With r²SCAN-D4//ωB97X-D3(BJ), we obtain for the gas-phase dissociation Fe(CO)4(SMe2) → Fe(CO)3(SMe2) + CO (remark: not checked against measurements; the double hybrid and the other functionals disagree; a ground state's spin is unsure) a bond cleavage energy at 0 K of 1.70 eV.

With PBE0-D3(BJ)//ωB97X-D3(BJ), we obtain for the removal of NO from gaseous Ir(CO)2(NO) to leave Ir(CO)2 (remark: not checked against measurements) a bond cleavage energy at 0 K of 2.18 eV.

With PBE0-D3(BJ)//ωB97X-D3(BJ), we obtain for the gas-phase dissociation HfCl(NMe2)2 → Hf(NMe2)2 + Cl (remark: not checked against measurements) a bond cleavage energy at 0 K of 5.31 eV.

With ωB97M-V//ωB97X-D3(BJ), we obtain for the gas-phase dissociation Te(SiMe3)2 → Te(SiMe3) + SiMe3 (remark: not checked against measurements) a bond cleavage energy at 0 K of 2.98 eV.

With B2GP-PLYP-D3(BJ)//ωB97X-D3(BJ), we obtain for the gas-phase dissociation AsH2(NHMe) → AsH(NHMe) + H (remark: not checked against measurements) a bond cleavage energy at 0 K of 2.80 eV.

Calculations on cleavage of the AlCl–O bond in gas-phase AlOCl with PBE0-D3(BJ)//ωB97X-D3(BJ) (remark: not checked against measurements) yield a bond cleavage energy at 0 K of 4.15 eV.

With ωB97M-V//ωB97X-D3(BJ), we obtain for the gas-phase dissociation SiMe2F2 → SiMe2F + F (remark: not checked against measurements) a bond cleavage energy at 0 K of 7.05 eV.

Calculations on cleavage of the SiH2I–Br bond in gas-phase SiH2BrI with r²SCAN-D4//ωB97X-D3(BJ) (remark: not checked against measurements) yield a bond cleavage energy at 0 K of 3.78 eV.

Calculations on the gas-phase dissociation c-C4H2F4 → C4HF4 (SMILES FC1(F)[C]=CC1(F)F) + H (parent molecule: 3,3,4,4-tetrafluorocyclobutene) with PBE0-D3(BJ)//ωB97X-D3(BJ) (remark: not checked against measurements) yield a bond cleavage energy at 0 K of 4.84 eV.

With B2GP-PLYP-D3(BJ)//ωB97X-D3(BJ), we obtain for the gas-phase dissociation CoCp → Co + Cp (remark: not checked against measurements) a bond cleavage energy at 0 K of 2.99 eV.

With ωB97M-V//ωB97X-D3(BJ), we obtain for the removal of NH2 from gaseous SiH(NH2)3 to leave SiH(NH2)2 (remark: not checked against measurements) a bond cleavage energy at 0 K of 4.79 eV.

With B2GP-PLYP-D3(BJ)//ωB97X-D3(BJ), we obtain for the gas-phase dissociation Y(OMe)2 → Y(OMe) + OCH3 (remark: not checked against measurements) a bond cleavage energy at 0 K of 4.44 eV.

With r²SCAN-D4//ωB97X-D3(BJ), we obtain for cleavage of the InBr2–Cl bond in gas-phase InClBr2 (remark: not checked against measurements) a bond cleavage energy at 0 K of 3.57 eV.

Calculations on the removal of C2H4 from gaseous Ni(C2H4)(CO) to leave Ni(CO) with ωB97M-V//ωB97X-D3(BJ) (remark: not checked against measurements) yield a bond cleavage energy at 0 K of 1.57 eV.

With B2GP-PLYP-D3(BJ)//ωB97X-D3(BJ), we obtain for the gas-phase dissociation HfMeF3 → HfF3 + CH3 (remark: not checked against measurements) a bond cleavage energy at 0 K of 3.40 eV.

With r²SCAN-D4//ωB97X-D3(BJ), we obtain for the gas-phase dissociation HfPh(OMe)3 → HfPh(OMe)2 + OCH3 (remark: not checked against measurements) a bond cleavage energy at 0 K of 5.12 eV.

With ωB97M-V//ωB97X-D3(BJ), we obtain for the gas-phase dissociation PtMe3 → PtMe2 + CH3 (remark: not checked against measurements) a bond cleavage energy at 0 K of 1.30 eV.

With r²SCAN-D4//ωB97X-D3(BJ), we obtain for cleavage of the Ta(NH2)3–O bond in gas-phase TaO(NH2)3 (remark: not checked against measurements) a bond cleavage energy at 0 K of 8.65 eV.

Calculations on the gas-phase dissociation Ir(OMe)2 → Ir(OMe) + OCH3 with r²SCAN-D4//ωB97X-D3(BJ) (remark: not checked against measurements; a ground state's spin is unsure) yield a bond cleavage energy at 0 K of 3.61 eV.

Calculations on the gas-phase dissociation AlEt3 → AlEt2 + C2H5 with ωB97M-V//ωB97X-D3(BJ) (remark: not checked against measurements) yield a bond cleavage energy at 0 K of 3.36 eV.

With PBE0-D3(BJ)//ωB97X-D3(BJ), we obtain for cleavage of the Al(OH)–H bond in gas-phase AlH(OH) (remark: not checked against measurements) a bond cleavage energy at 0 K of 1.51 eV.

Calculations on cleavage of the AlF2–F bond in gas-phase AlF3 with PBE0-D3(BJ)//ωB97X-D3(BJ) (remark: not checked against measurements) yield a bond cleavage energy at 0 K of 6.36 eV.

Calculations on the gas-phase dissociation HMe-amd → CH3NHC(CH3)NCH2 + H (parent molecule: N,N'-dimethylacetamidine) with CCSD(T)//ωB97X-D3(BJ) (remark: not checked against measurements) yield a bond cleavage energy at 0 K of 3.72 eV.

With CCSD(T)//ωB97X-D3(BJ), we obtain for cleavage of the NbOBr–O bond in gas-phase NbO2Br (remark: not checked against measurements; some of this molecule's thresholds have a large triples correction) a bond cleavage energy at 0 K of 6.87 eV.

With ωB97M-V//ωB97X-D3(BJ), we obtain for the gas-phase dissociation TeHPh → TePh + H (remark: not checked against measurements) a bond cleavage energy at 0 K of 2.60 eV.

With CCSD(T)//ωB97X-D3(BJ), we obtain for the gas-phase dissociation SnMe(vinyl) → SnMe + C2H3 (remark: not checked against measurements) a bond cleavage energy at 0 K of 2.80 eV.

With B2GP-PLYP-D3(BJ)//ωB97X-D3(BJ), we obtain for the gas-phase dissociation Ru(CO)3(PMe3) → Ru(CO)3 + PMe3 (remark: not checked against measurements) a bond cleavage energy at 0 K of 2.43 eV.

With ωB97M-V//ωB97X-D3(BJ), we obtain for the removal of CO from gaseous RuF2(CO) to leave RuF2 (remark: not checked against measurements) a bond cleavage energy at 0 K of 0.93 eV.

With ωB97M-V//ωB97X-D3(BJ), we obtain for the gas-phase dissociation FeCpEt(CO) → FeEt(CO) + Cp (remark: not checked against measurements; a ground state's spin is unsure) a bond cleavage energy at 0 K of 3.13 eV.

With ωB97M-V//ωB97X-D3(BJ), we obtain for the gas-phase dissociation SnMe(OMe)2 → SnMe(OMe) + OCH3 (remark: not checked against measurements) a bond cleavage energy at 0 K of 1.76 eV.

With PBE0-D3(BJ)//ωB97X-D3(BJ), we obtain for the removal of CO from gaseous Mn(CO)5 to leave Mn(CO)4 (remark: not checked against measurements; the double hybrid and the other functionals disagree; a ground state's spin is unsure) a bond cleavage energy at 0 K of 1.84 eV.

Calculations on the gas-phase dissociation SnH2(NCMe) → SnH2 + MeCN (NCMe: acetonitrile) with r²SCAN-D4//ωB97X-D3(BJ) (remark: not checked against measurements) yield a bond cleavage energy at 0 K of 0.68 eV.